r²SCAN+D3(BJ) run on GaAl2Zn6V3 (space group C2/m) finished: volume per atom = 13.4 Å³/atom